Calculations on the 193Ir Mössbauer parameters of Ir2Mg2Ge (space group P4/mbm) with DFT (r2SCAN) yield an isomer shift against Ir metal (Ir) of -0.07 mm/s.

With DFT (r2SCAN), we obtain for the 193Ir Mössbauer parameters of Ga2CuIrLa (space group P4/nmm) an isomer shift against Ir metal (Ir) of -0.07 mm/s.

With DFT (r2SCAN), we obtain for the 193Ir Mössbauer parameters of IrMg2Sc (space group Cmcm) an isomer shift against Ir metal (Ir) of 1.96 mm/s.

Calculations on the 193Ir Mössbauer parameters of IrPd2O6 (space group Pnnm) with DFT (r2SCAN) yield an isomer shift against Ir metal (Ir) of -0.30 mm/s.

With DFT (r2SCAN), we obtain for the 193Ir Mössbauer parameters of Ir2Ru3La8 (space group C2/m) an isomer shift against Ir metal (Ir) of 3.13 mm/s.

With r2SCAN+rVV10, we obtain for the 193Ir Mössbauer parameters of GeIrSe4 (space group C2/m) an isomer shift against Ir metal (Ir) of -0.50 mm/s.

With DFT (r2SCAN), we obtain for the 193Ir Mössbauer parameters of IrCo3 (space group Pnma) an isomer shift against Ir metal (Ir) of 0.97 mm/s.

With DFT (r2SCAN), we obtain for the 193Ir Mössbauer parameters of ZnIrFeV (space group F-43m) an isomer shift against Ir metal (Ir) of 1.02 mm/s.

With DFT (r2SCAN), we obtain for the 193Ir Mössbauer spectrum of LaIrCN (space group P4/nmm) an isomer shift against Ir metal (Ir) of -0.70 mm/s.

Calculations on the 193Ir Mössbauer parameters of Sn2Ir2Ca2B (space group C2/m) with DFT (r2SCAN) yield an isomer shift against Ir metal (Ir) of 0.57 mm/s.

Calculations on the 193Ir Mössbauer spectrum of NbRuIrPt (space group Pmmm) with DFT (r2SCAN) yield an isomer shift against Ir metal (Ir) of 0.68 mm/s.

With DFT (r2SCAN), we obtain for the 193Ir Mössbauer parameters of IrMgLiH6 (space group P-43m) an isomer shift against Ir metal (Ir) of 0.69 mm/s.